{"formula": "VSSe", "case": "sheet", "xc": "hybrid DFT (HSE06)", "net spin moment [μ_B/atom]": 0.33}